First-principles data

r²SCAN gives orthorhombic Dy₄O₄Se₃ [Amm2, orthorhombic] (remark: 4f levels left out) an energy above hull (E_hull) of 1 meV/atom and a ρ_calc of 8.03 g/cc. r²SCAN predicts that monoclinic Al₂Ga₅La₅ [C2/m, monoclinic] has an average La Bader charge of 1.25 e, an average Ga Bader charge of -1.42 e and an average Al Bader charge of 0.42 e. r2SCAN+rVV10 predicts that triclinic GaPSe₃S [P1, triclinic] has a volume of 24.9 Å3/atom. r²SCAN gives triclinic CrLa₆Ge₂S₁₄ [P1, triclinic] an average La Bader charge of 1.95 e, an average Cr Bader charge of 1.19 e, an average Ge Bader charge of 1.44 e and an average S Bader charge of -1.13 e.